Simulation summary

DFT-HSE06 predicts that Sc6Cd5Si (Cmmm) has an average volume per atom of 21 Å^3/atom.